Simulation summary

DFT-PBE run on 4H-SiC, neutral point defect Oᵢ, under -0.75% of biaxial strain in the (0001) plane, 32-atom cell finished: largest displacement magnitude among host-lattice atoms = 0.466 Å
HSEsol run on zinc-blende CdS (F-43m), (110) surface, 16.5 Å film finished: EA = 4.45 eV; vs expt.: CdS (P63mc): electron affinity 4.5 eV (n-type)
PBE+SOC run on cubic Cu₄Br₃Cl (P4̄3m, cubic) finished: effective mass of electrons = 0.15 m₀
DFT-PBEsol run on cubic RbBiO₃ (Pm3̄m, cubic) finished: bulk modulus K = 90 GPa